Pd$_{2}$CuAl [P4/mmm]
functional: r²SCAN
electrons per atom (filled shells, Pd 4d): 9.4
band centre from the Fermi level (filled shells, Pd 4d): -3.59 eV
electrons per atom (filled shells, Cu 3d): 9.7
band centre from the Fermi level (filled shells, Cu 3d): -2.69 eV
electrons per atom (filled shells, Al 3p): 2.1
band centre from the Fermi level (filled shells, Al 3p): -4.40 eV

Er$_{2}$Co$_{3}$Ga$_{9}$ [Cmcm]
functional: r²SCAN
electrons per atom (filled shells, Er 5d): 2.4
band centre from the Fermi level (filled shells, Er 5d): -2.86 eV
electrons per atom (filled shells, Co 3d): 8.0
band centre from the Fermi level (filled shells, Co 3d): -1.47 eV
electrons per atom (filled shells, Ga 4s): 1.0
band centre from the Fermi level (filled shells, Ga 4s): -6.70 eV

Rb2ZrW3O12 [R-3m]
functional: r²SCAN
electrons per atom (filled shells, O 2p): 4.9
band centre from the valence band top (filled shells, O 2p): -2.18 eV

SrCaAu2As2 [P-3m1]
functional: r²SCAN
electrons per atom (filled shells, Au 5d): 9.7
band centre from the Fermi level (filled shells, Au 5d): -5.48 eV
electrons per atom (filled shells, As 4s): 1.8
band centre from the Fermi level (filled shells, As 4s): -11.72 eV
electrons per atom (filled shells, As 4p): 4.5
band centre from the Fermi level (filled shells, As 4p): -3.54 eV

C10H10Cl6N2Os [Ibam]
functional: r2SCAN+rVV10
electrons per atom (filled shells, C 2p): 2.5
band centre from the valence band top (filled shells, C 2p): -6.31 eV
electrons per atom (filled shells, Cl 3p): 5.4
band centre from the valence band top (filled shells, Cl 3p): -3.16 eV

AgCuRhO$_{4}$ [Imma]
functional: r2SCAN+U
electrons per atom (filled shells, O 2p): 4.9
band centre from the Fermi level (filled shells, O 2p): -3.93 eV

C$_{36}$H$_{30}$I$_{2}$P$_{2}$Pd [P$\bar{1}$]
functional: r2SCAN+rVV10
electrons per atom (filled shells, I 5p): 5.4
band centre from the valence band top (filled shells, I 5p): -0.95 eV

K$_{4}$ICl$_{3}$ [Cmmm]
functional: r2SCAN+rVV10
electrons per atom (filled shells, K 3p): 6.0
band centre from the valence band top (filled shells, K 3p): -12.01 eV
electrons per atom (filled shells, I 5p): 5.7
band centre from the valence band top (filled shells, I 5p): -0.55 eV
electrons per atom (filled shells, Cl 3p): 5.8
band centre from the valence band top (filled shells, Cl 3p): -1.46 eV